First-principles data

An O atom (bonded to 2 In and 2 Zn at 1.92 to 2.21 Å) in low-density a-InGaZnO4 model with ρ = 5.24 g·cm⁻³ (defect-free, quenched sample 2) was studied in HSE06 on r2SCAN geometries (remark: such values missed their lab check; a learned potential made the glass), where its ¹⁷O QCC (C_Q) equals -1.81 MHz.